Calculated properties

2H-tungsten disulfide (#194), (N_S + N_S) complex, 2H polytype, at the measured lattice, charge 0, atom: S with 3 W at 2.42 to 2.45 Å and 1 N at 2.71 Å, 2.7 Å from the defect / r2SCAN / ground-state q_Bader(S) -0.67 e / change in S Bader charge relative to the perfect crystal 0.02 e
Ge(100)-(2×1) slab with one SH at the same end of every dimer in a row and one H at the opposite end, surface S atom (bonded to Ge, and to Si of the adsorbate; accepting an H bond from S; 0.1 Å below the adsorbate-free surface's top heavy atom) beside the adsorbed product of the step S-H* + SiMe3(NMe2) → S-SiMe3* + HNMe2, coverage 0.78 per nm² / r²SCAN on r²SCAN+rVV10 geometries (remark: the product may have lower forms) / Bader atomic charge q(S) in the electronic ground state -1.06 e / Q_Bader of S (final state, incl. core-hole charge) -0.66 e
adsorbate-free W (110) facet, S atom (bonded to H and C, and to 2 W of the surface) of intact adsorbed EtSH, coverage 0.88 per nm² / r²SCAN on r²SCAN+rVV10 geometries (remark: at best metastable, as a reacted form is lower) / Bader atomic charge q(S) in the electronic ground state -0.26 e / Q_Bader of S (final state, incl. core-hole charge) -0.41 e / gain in QTAIM electron population of the adsorbate due to the core hole (exaggerates the charge transfer) 0.77
hydroxyl-terminated hexagonal La2O3(0001) with a surface OH density of 10.0 nm⁻², S atom (in C2H5S; bonded to C, and to La of the surface; accepting 4 H bonds from O) of reacted EtSH (split into C2H5S (on La) and H (on O)), coverage 0.83 per nm² / r²SCAN on r²SCAN+rVV10 geometries (remark: one of several forms of this termination; the surface is metastable, as it has a lower form; other products may be lower; a little less sure, as it converged slowly) / Q_Bader of S (final state, incl. core-hole charge) -0.34 e / gain in QTAIM electron population of the adsorbate due to the core hole (exaggerates the charge transfer) 0.23
amorphous HfO2 bearing 6.7 OH groups per square nanometer, S atom (bonded to H and C, and to Hf of the surface) of intact adsorbed EtSH, coverage 0.84 per nm² / r²SCAN on r²SCAN+rVV10 geometries (remark: one small patch, and a learned potential made the glass) / Bader atomic charge q(S) in the electronic ground state -0.09 e / Q_Bader of S (final state, incl. core-hole charge) -0.09 e / gain in QTAIM electron population of the adsorbate due to the core hole (exaggerates the charge transfer) 0.18
NiAl (Pm-3m), S migration by the interstitial mechanism, at the highest saddle for diffusion in three dimensions, S next to 2 Ni and 3 Al / r2SCAN / Bader charge on S -1.59 e / QTAIM atomic basin volume of S 16.8 Å3
2×1-reconstructed Si(100) slab with both atoms of every dimer singly H-terminated, S atom (in ClOS; bonded to O and Cl) of reacted SOCl2 (split into ClOS (on Si) and Cl (on Si)), coverage 0.85 per nm² / r²SCAN on r²SCAN+rVV10 geometries (remark: other products may be lower) / Bader atomic charge q(S) in the electronic ground state 0.82 e
cubic rhodium (#225), S at a vacancy trap site, S next to 8 Rh / r2SCAN / Bader charge on S -0.34 e / QTAIM atomic basin volume of S 13.6 Å3
2H-molybdenum disulfide (#194), O_S defect, 2H polytype, at the measured lattice, charge 0 / r2SCAN / avg. Bader charge (5 S sites, 4.1 Å from defect center) -0.63 e
H/Ru(0001) (1 ML, fcc hollow), S atom (in CHOS; bonded to C, and to 3 Ru of the surface) of reacted COS (turned into CHOS (with H from the slab, on Ru)), coverage 0.99 per nm² / r²SCAN on r²SCAN+rVV10 geometries (remark: other products may be lower) / Bader atomic charge q(S) in the electronic ground state -0.27 e / Q_Bader of S (final state, incl. core-hole charge) -0.27 e / gain in QTAIM electron population of the adsorbate due to the core hole (exaggerates the charge transfer) 0.84
bare Cu(111), S atom (in F3S, which has no bond to the surface; bonded to 3 F) of reacted SF6 (split into F3S (with no bond to the surface) and 3 × F (on Cu)), coverage 1.14 per nm² / r²SCAN on r²SCAN+rVV10 geometries (remark: other products may be lower) / Bader atomic charge q(S) in the electronic ground state 2.64 e
pristine (0001) facet of α-phase Al2O3, S atom (bonded to 2 H, and to Al of the surface; donating an H bond to O) of intact adsorbed H2S, coverage 0.73 per nm² / r²SCAN on r²SCAN+rVV10 geometries (remark: at best metastable, as a reacted form is lower) / Bader atomic charge q(S) in the electronic ground state -0.16 e / Q_Bader of S (final state, incl. core-hole charge) -0.14 e / gain in QTAIM electron population of the adsorbate due to the core hole (exaggerates the charge transfer) 0.21
zinc-blende ZnS(110), with one H2S for each top Zn, a third of them split into SH and H, surface S atom (bonded to 3 Zn, and to Hf of the adsorbate; 1.7 Å below the adsorbate-free surface's top heavy atom) beside the adsorbed product of the step S-H* + HfCl4 → S-HfCl3* + HCl, coverage 0.82 per nm² / r²SCAN on r²SCAN+rVV10 geometries (remark: the surface is metastable, as it has a lower form; the product may have lower forms) / Bader atomic charge q(S) in the electronic ground state -1.02 e / Q_Bader of S (final state, incl. core-hole charge) -0.65 e
α-cristobalite SiO2(101) surface with 4.9 single silanol groups per nm², S atom (in HHfI2S; bonded to H and Hf; accepting an H bond from O) of the adsorbed product of the step O-HfI3* + H2S → O-HfI2(SH)* + HI (earlier: HfI4 binds at O-H and loses I as HI), coverage 0.61 per nm² / r²SCAN on r²SCAN+rVV10 geometries (remark: the product may have lower forms) / Bader atomic charge q(S) in the electronic ground state -0.47 e / Q_Bader of S (final state, incl. core-hole charge) -0.30 e / gain in QTAIM electron population of the adsorbate due to the core hole (exaggerates the charge transfer) 0.15